When BaGa2 (I41/amd) is calculated with r2SCAN meta-GGA, the atomic volume is 29 Å³/atom.
We ran r2SCAN+D3(BJ) on AlAs2Ga3N2 (Fmm2) and found that its atomic volume is 16 Å³/atom.